First-principles data

BaGe7As6P6 in P-1
functional: DFT-r2SCAN
calculated density: 4.593 g/cm³
average nearest-neighbour interatomic distance: 2.393 Å
a-axis length: 8.084 Å
unit cell dimension b: 8.141 Å
lattice constant c: 8.197 Å
mean bond length at the P site for 3-fold coordination: 2.378 Å

Cu2STe in I-42d
functional: TM
N(E) within ~0.4 eV of EF: 0.690 states/eV per atom

K4SnO4 in P-1, Ca substitutional on K (site 4 of 4), 1 in 16
functional: DFT-PBEsol
ΔE_sub: -1.20 eV

Mg4Sn3 in Immm, neutral interstitial Sn, 35-atom cell
functional: DFT-PBEsol
N(E) within ~0.4 eV of EF: 0.379 states/eV per atom

CaLaZnIn in F-43m, (110)-oriented surface, 10.7 Å film
functional: vdW-DF3-opt1
remark: doubtful: it includes the strain energy of another functional's geometry
surface energy γ: 0.88 J m-2

SrCu2O3 in Pmmn
functional: DFT-HSE06
calculated bandgap energy: 0.00 eV

Au3Sb2 in Pbam, (010)-oriented surface, 16.8 Å film
functional: HISS+SOC
calculated bandgap energy: 0.00 eV

Mo3WAu8 in Imm2
functional: DFT-PBEsol
formation energy per atom: 0.28 eV atom⁻¹

K4Cu2SbBi in Amm2
functional: DFT-PBEsol
bulk modulus B: 19 GPa

TiAuAl in I4mm, (110) surface, 8.3 Å film
functional: EAM (force field)
surface energy γ: 1.06 J m-2

Mg2HfIn in P4/mmm, Cd substitutional on In, 1 in 8
functional: DFT-PBEsol
ΔE_sub: 0.47 eV

MgZn7S7Te in P1, In substituting for Zn (site 3 of 7), 1 in 14
functional: DFT (LDA)
remark: doubtful: it includes the strain energy of another functional's geometry
ΔE_sub: 1.49 eV